Computed values

HSE06@PBE gives a (11$\bar{2}$0)-oriented surface of AlInPAs in R3m (8.1 Å thick film) an electron affinity of 3.8 eV.

DFT-HSE06 predicts that a freestanding sheet of Bi$_{2}$SSe$_{2}$ in R$\bar{3}$m (2 monolayers) has an electron affinity of 5.0 eV.

PBE+D3(BJ) predicts that a freestanding sheet of α-GaGeTe (thickness 1 layer) has an electron affinity of 4.1 eV.

DFT (LDA) predicts that a freestanding sheet of In$_{2}$SeS in P$\bar{3}$m1 (3 monolayers) (remark: doubtful) has an electron affinity of 4.8 eV.

PBE+D3(BJ) gives a (110) film of Na2Te (about 8 Å thick, with Ag for the outermost Na) an electron affinity of 4.9 eV.

DFT-PBEsol predicts that a (001)-oriented surface of α-Ge (H-capped slab of thickness 10.0 Å) has an electron affinity of 3.6 eV.

DFT-PBE gives a (100)-oriented surface of Ge$_{4}$S$_{3}$Se$_{5}$ in C2 (5.1 Å thick film) an electron affinity of 4.5 eV.

DFT-PBEsol gives a (010)-oriented surface of AlGaAs$_{2}$ in Cm (4.0 Å thick film) an electron affinity of 3.8 eV.

DFT-PBEsol gives the (100) surface of Sr2ZrTiO6 in I4/m (5.6 Å film) an electron affinity of 1.8 eV.

r2SCAN+rVV10 gives a (110)-oriented surface of zinc-blende HgS (4.2 Å thick film) an electron affinity of 4.3 eV.

PBE0@PBE predicts that a (001)-oriented surface of Ruddlesden-Popper PbBa$_{2}$O$_{4}$ (6.6 Å thick film) has an electron affinity of 1.8 eV.

HSE06@PBE predicts that the (0001) surface of Y2O3 in R-3c (5.0 Å film) has an electron affinity of 1.1 eV. When Y2O3 (Ia-3) is measured, the electron affinity is 1.84 eV.

DFT-HSE06 predicts that a (10$\bar{1}$0)-oriented surface of wurtzite InSb in P6$_{3}$mc (15.9 Å thick film) has an electron affinity of 3.8 eV. In the lab, InSb (F-43m) shows an electron affinity of 4.59 eV (300 K).

DFT-PBE predicts that a (11$\bar{2}$0)-oriented surface of CuPt-ordered GaInSb$_{2}$ in R3m (4.5 Å thick film) has an electron affinity of 3.8 eV.

DFT-r2SCAN predicts that a slab model of the (110) surface of MgTe (ca. 12 Å thick) has an electron affinity of 3.9 eV.

DFT-PBEsol predicts that a (100)-oriented surface of cristobalite-type GeO$_{2}$ in P4$_{1}$2$_{1}$2 (10.0 Å thick film) has an electron affinity of 5.1 eV.